Computed values

r²SCAN+rVV10 gives BaLi2S2 (I4/mmm, tetragonal) a shear modulus of 31 GPa and a Young's modulus of 77 GPa.
r2SCAN gives B8CaHf3(0001) (P6/mmm, hexagonal) a work function of 3.1 eV.
HSE06+D3 gives AgCu2PSe4 (I-42m, tetragonal) an energy of formation of -0.2 eV/atom.
r2SCAN gives HfN4W2(011) (Pnnm, orthorhombic) a work function of 3.9 eV.
r2SCAN gives Al7P7Si2 (R3m, rhombohedral) a density of 2.33 g/cm³, an energy above competing phases of 86 meV/atom and a cohesive energy of 4.20 eV/atom.
r2SCAN gives Be2Ni3Si4 (Imm2, orthorhombic) a shear modulus of 47 GPa and a Young's modulus of 129 GPa.
r²SCAN+rVV10 gives AsCuHSr (P4/nmm, tetragonal) a bulk modulus of 53 GPa.
AMSET (on r²SCAN's bands) gives As2GeS (Pmn21, orthorhombic) (wavelength: 670, thickness: 2500, diameter: 30, bias: 5, gap: HSE06, bands: semilocal) a mobility of electrons in the photodiode of 346.3 cm²/(V s) and a mobility of holes in the photodiode of 148.6 cm²/(V s).
r2SCAN predicts that Ga10Pt3Ru3 (P-4n2, tetragonal) has an energy above competing phases of 23 meV/atom and a states at Fermi level of 0.09 per eV per atom.
r2SCAN gives GeOs12Si11 (P3, trigonal) a volume of 14 Å³/atom.
HSE06 predicts that MgNO5Si2Y (C2, monoclinic) has a calculated band gap of 6.5 eV.
r2SCAN predicts that NTi3(10-11) (P6322, hexagonal) has a surface energy of 2.6 J/m2.